{"formula": "In2ScZn", "sg": "P4/mmm, tetragonal", "xc": "r²SCAN", "unit cell dimension a [Å]": 4.353, "unit-cell edge length c [Å]": 4.287}
{"formula": "AgP2ScSe6", "sg": "P-31c, trigonal", "case": "ultrathin sheet, N = 2 layers", "xc": "HSE06+D3", "calculated E_g^dir [eV]": 2.715}
{"formula": "Br4HgNa2", "sg": "Cmmm, orthorhombic", "case": "neutral Hg-on-Na antisite defect, 28 atoms per supercell", "xc": "r²SCAN", "net spin magnetic moment per cell [μB]": 1, "maximum site-projected spin moment [μB]": 0.454}
{"formula": "Rb2AgCoCl6", "sg": "P-3m1", "case": "(10-10) surface, 11.8 Å film", "xc": "WC", "CBM depth below vacuum [eV]": 3.83}
{"formula": "SiSn", "sg": "Cm", "xc": "r²SCAN", "electronic DOS in a window of about ±0.4 eV centered on the Fermi energy [states/eV per atom]": 0.065}
{"formula": "α-O2Te", "sg": "P4_12_12, tetragonal", "case": "(101) surface, 4.1 Å thick film", "xc": "WC", "CBM depth below vacuum [eV]": 3.31}
{"formula": "OSbSe", "sg": "C2, monoclinic", "case": "ultrathin sheet, number of layers: 1", "xc": "rev-vdW-DF2", "CBM depth below vacuum [eV]": 3.87}
{"formula": "GeO4Ti", "sg": "P2_12_12, orthorhombic", "case": "Si on the Ge site, 1 of 8 replaced", "xc": "mBEEF", "remark": "doubtful: it includes the strain energy of another functional's geometry", "substitution energy [eV]": -2.61}
{"formula": "IrPTi", "sg": "P-62m, hexagonal", "case": "(10-10) surface, 21.5 Å thick film", "xc": "HSE", "calculated band gap E_g [eV]": 0.00}
{"formula": "BrCl2RbSr", "sg": "P4/mbm, tetragonal", "case": "(100) surface, 11.4 Å thick film", "xc": "MVS", "ionization energy [eV]": 7.15}
{"formula": "GeSc2SiV2", "sg": "P4mm, tetragonal", "xc": "HSE12s", "electronic DOS in a window of about ±0.4 eV centered on the Fermi energy [states/eV per atom]": 0.481, "near-E_F spin polarization [%]": 30.22, "maximum site-projected spin moment [μB]": 0.202}
{"formula": "AsFeO4", "sg": "Pmn2_1, orthorhombic", "xc": "GGA-PBEsol", "remark": "not the ground state", "minimum optical phonon frequency ω_min at the Γ point (imaginary modes negative) [1/cm]": 104.5}
{"formula": "Ru2Al3", "sg": "I4/mmm", "case": "Li substituting for Ru, 25% Li", "xc": "r²SCAN", "electronic DOS in a window of about ±0.4 eV centered on the Fermi energy [states/eV per atom]": 0.327}
{"formula": "alpha-Si3Ta5", "xc": "mBEEF", "electronic DOS in a window of about ±0.4 eV centered on the Fermi energy [states/eV per atom]": 0.352}
{"formula": "Sc2TiGa9", "sg": "P4/mmm", "case": "Al substituting for Ga (site 4 of 4), 1 in 18", "xc": "HSE", "substitution energy [eV]": -0.03}
{"formula": "Ca2Ni3CuGa4", "sg": "P-4m2", "case": "neutral Ni-on-Ga antisite (site 3 of 3), 30-atom cell, from the pure elements", "xc": "HSE", "remark": "doubtful: it includes the strain energy of another functional's geometry", "formation energy [eV]": 1.26}